Simulation summary

tetragonal NaCuS (P4/nmm, No. 129) by r2SCAN meta-GGA → orientationally averaged effective hole mass (harmonic average) 0.563 m₀
Cs2AlCl5 (#123) by r2SCAN meta-GGA (remark: doubtful) → orientationally averaged effective hole mass (harmonic average) 1.949 m₀
orthorhombic ordered Mg<sub>0.75</sub>Hg<sub>0.25</sub>O (Imm2, No. 44) by rMS-RPBEl → orientationally averaged effective hole mass (harmonic average) 2.072 m₀
cubic ordered Na<sub>0.75</sub>Li<sub>1.25</sub>Te (P-43m, No. 215) by r2SCAN meta-GGA → orientationally averaged effective hole mass (harmonic average) 0.620 m₀, enthalpy of mixing ΔH<sub>mix</sub> from the Fm-3m end members Li<sub>2</sub>Te and Na<sub>2</sub>Te 39.96 meV per atom
hexagonal KLuO<sub>2</sub> (P6<sub>3</sub>/mmc, No. 194) by TASK → orientationally averaged effective hole mass (harmonic average) 1.413 m₀
tetragonal Na<sub>2</sub>Ag<sub>2</sub>Cl<sub>3</sub>Br (P4/mmm, No. 123) by vdW-DF-cx → orientationally averaged effective hole mass (harmonic average) 0.578 m₀, Voigt–Reuss–Hill shear modulus 11.12 GPa, aggregate Young's modulus Y (VRH) 30.49 GPa, highest phonon frequency at q = 0 for the cell used in the calculation 233.0 1/cm, enthalpy of mixing ΔH<sub>mix</sub> from the Pm-3m end members Na<sub>4</sub>Cl<sub>3</sub>Br and Ag<sub>4</sub>Cl<sub>3</sub>Br 8.009 meV per atom, Hill-averaged Poisson ratio 0.371
cubic Ba<sub>2</sub>ZrPtO<sub>6</sub> (Fm-3m, No. 225) by r2SCAN meta-GGA (remark: doubtful) → orientationally averaged effective hole mass (harmonic average) 1.942 m₀
Na3AuO (Pm-3m) by r2SCAN meta-GGA → orientationally averaged effective hole mass (harmonic average) 0.759 m₀
rhombohedral NaPCO (R-3, No. 148) by DFT (PBEsol) → orientationally averaged effective hole mass (harmonic average) 1.955 m₀, Voigt–Reuss–Hill shear modulus 10.78 GPa, aggregate Young's modulus Y (VRH) 29.40 GPa, C<sub>11</sub> 53.17 GPa, C<sub>12</sub> 35.92 GPa
trigonal Cd<sub>6</sub>Te<sub>5</sub>Se (P31m, No. 157) by DFT (PBEsol) → orientationally averaged effective hole mass (harmonic average) 0.164 m₀, Voigt–Reuss–Hill shear modulus 13.86 GPa, aggregate Young's modulus Y (VRH) 37.52 GPa, highest phonon frequency at q = 0 for the cell used in the calculation 175.2 1/cm, enthalpy of mixing ΔH<sub>mix</sub> from the P63mc end members CdSe and CdTe 4.282 meV per atom, Hill-averaged Poisson ratio 0.353
Y2ZnTiO6 (R-3) by r2SCAN meta-GGA → orientationally averaged effective hole mass (harmonic average) 1.044 m₀
monoclinic AgInGa<sub>4</sub>TeS<sub>3</sub>Se<sub>4</sub> (Cm, No. 8) by r2SCAN meta-GGA → orientationally averaged effective hole mass (harmonic average) 0.865 m₀, highest phonon frequency at q = 0 for the cell used in the calculation 333.0 1/cm, enthalpy of mixing ΔH<sub>mix</sub> from the P-42m end members AgInGa<sub>4</sub>S<sub>4</sub>Se<sub>4</sub> and AgInGa<sub>4</sub>Te<sub>4</sub>Se<sub>4</sub> 0.589 meV per atom